Computed values

hydrogenated amorphous silicon carbide (SiC:H) with 42% H (modelled as Si40C44H60), reaction Si-C + HBr → Si-Br + H-C of one molecule with one Si-C bond, at one 1.88 Å bond picked as typical, with the attacked Si bonded to 4 C, and the leaving C to 2 H and 2 Si at angles of 107°, 108° and 111° to the bond by transition-state theory on r2SCAN+rVV10 (remark: not checked against measurements; the glass is a bond-switching model; a higher saddle may lie on the way; no tunnelling or back reaction) → decadic logarithm of the kinetic prefactor in s⁻¹ with the zero-point vibrational term at 25 °C 10.9, intrinsic rate constant at 400 °C with the molecule in place at the bond (log10 of the value in s⁻¹) -5.6, base-10 logarithm of the per-bond reaction rate in s⁻¹ under equilibrium with the gas phase (p = 1 bar, T = 400 °C) -11.0, decadic logarithm of the kinetic prefactor in s⁻¹ with the zero-point vibrational term at 400 °C 11.9, intrinsic rate constant at 900 °C with the molecule in place at the bond (log10 of the value in s⁻¹) 2.1, base-10 logarithm of the per-bond reaction rate in s⁻¹ under equilibrium with the gas phase (p = 1 bar, T = 900 °C) -4.0